{"compound": "Sn2PtSe6", "space_group": "C2/m", "system": "two-dimensional (2D) nanosheet, 2 layers", "method": "rVV10", "electron affinity (EA) [eV]": 5.10}
{"compound": "MgCu2SnTe4", "space_group": "P-42m", "system": "neutral Te-on-Sn antisite, 32-atom cell, from the pure elements", "method": "HSE06", "remark": "doubtful: it includes the strain energy of another functional's geometry", "E_form [eV]": 1.78}